First-principles data

When LaYScAlO6 (No. 146) (ε_biax = +2.4% in the (10-10) plane, all other strains zero) is calculated with r2SCAN (remark: doubtful), the directional harmonic mean hole mass ⟨1/m_h*⟩⁻¹ is 1.761 m₀.